DFT results

Compound, Symmetry, System, Functional, Remark, Enthalpy of formation [eV/atom]
PtPd3, I4/mmm, -, HSE06, doubtful: it includes the strain energy of another functional's geometry, 0.0
Ir4SiGe, Pmn21, -, r2SCAN, -, -0.3
monoclinic Ag2V2TiS6 (silver vanadium titanium sulfide), C2/m, -, PBEsol, -, -0.8
monoclinic HfZr2MoC4 (hafnium zirconium molybdenum carbide), C2/m, -, PBEsol, -, -0.7
CoIrCu4In6, C2/m, -, PBEsol, -, 0.1
orthorhombic BeZnS2 (beryllium zinc sulfide), Pmn21, -, HSE06, -, -1.0
AgCd2AlS4, I-42m, -, PBEsol, -, -0.7
orthorhombic WTi3O8 (tungsten titanium oxide), Immm, -, r2SCAN, -, -3.0
rhombohedral Au12InSi (gold indium silicide), R-3, -, PBEsol+SOC, -, 0.0
tetragonal AsCaHMn, P4/nmm, -, PBEsol, -, -0.7
monoclinic intermetallic RhZn2Ga, P21/m, -, PET-OMAD-S (machine-learned potential), -, -0.4
rhombohedral NaScS2 (sodium scandium sulfide), R-3m, -, TM, doubtful: it includes the strain energy of another functional's geometry, -1.9
monoclinic Bi2ClS3ScSe, Cm, -, PBEsol, -, -1.0
orthorhombic intermetallic Ta2WAu, Ama2, -, HSE06, doubtful: it includes the strain energy of another functional's geometry, 0.1
monoclinic HfNb2Se6 (hafnium niobium selenide), C2/m, "2D sheet, 1L", rVV10, -, -0.8
orthorhombic intermetallic Ta4ReWMn2, Pmm2, -, AM05, -, -0.2
tetragonal intermetallic PdCuSn, I4/mmm, -, PBEsol, -, -0.3
trigonal CNb2Se2, P-3m1, "2D sheet, 1L", rVV10, -, -0.7
rhombohedral InPSZn, R3m, -, HSE06, -, -0.6
triclinic CuO14S2ScTe2Y, P1, -, PBEsol, -, -1.9
orthorhombic intermetallic Ru3Rh5, Pmm2, -, BEEF-vdW, doubtful: it includes the strain energy of another functional's geometry, 0.0
Ba3SrCu2O6, C2, -, LDA, doubtful: it includes the strain energy of another functional's geometry, -2.5
tetragonal Cs2Na4Rb2S3Se, I4mm, -, HSE06, -, -1.2
CoAgAl2, Fm-3m, -, HSE06, doubtful: it includes the strain energy of another functional's geometry, 0.0